First-principles data

r²SCAN on r²SCAN+rVV10 geometries gives a surface O atom (bonded to Si, and to Hf of the adsorbate; 0.4 Å below the adsorbate-free surface's top heavy atom) beside the adsorbed product of the step O-Hf(NEtMe)3* + H → O-Hf(NEtMe)2(NMeCHMe)* + H2 (earlier: Hf(NEtMe)4 binds at O-H and loses NEtMe as HNEtMe) on α-cristobalite SiO2(101) with 4.9 single silanols per nm² (coverage 0.61 per nm²) (remark: the product may have lower forms) a ground-state Bader charge of O of -1.49 e and a QTAIM charge of O in the presence of the core hole, including the hole's charge of -0.85 e.
r²SCAN on r²SCAN+rVV10 geometries gives a surface O atom (bonded to 2 H and Hf; donating an H bond to Cl, donating an H bond to O; 0.1 Å below the adsorbate-free surface's top heavy atom) beside reacted Si2Cl6 (split into Cl5Si2 (on O) and Cl (with no bond to the surface)) on OH-terminated amorphous HfO2 (6.7 OH nm⁻²) (surface coverage 0.84 nm⁻²) (remark: one small patch, and a learned potential made the glass; other products may be lower) a ground-state Bader charge of O of -1.34 e and a QTAIM charge of O in the presence of the core hole, including the hole's charge of -0.85 e.